Crystal; Space group; Theory; a-axis lattice constant [Å]; measured
cubic perovskite CsCaF3; Pm-3m, #221; PBEsol; 4.498; a = 4.52 Å (perovskite)